Computed values

The reaction C2H5* → H* + C2H4(g) (β-hydride elimination; the group's β H atom goes to a surface Al atom that is two bonds from its site) at two neighbouring top atoms (Al-C2H5 and Al-H) on otherwise H-covered AlN(0001) (H on three top atoms in four, 1.00 nm² cell) was studied in r2SCAN+rVV10, where its H-Al distance at the transition state (a bond that the reaction forms) equals 1.58 Å, its C-H distance at the transition state (a bond that the reaction breaks) equals 2.70 Å, its Al-C distance at the transition state (a bond that the reaction breaks, shorter of two) equals 2.42 Å, its Al-C distance at the transition state (a bond that the reaction breaks, longer of two) equals 2.61 Å and its lower bound on the transition state's imaginary frequency equals 81 cm-1.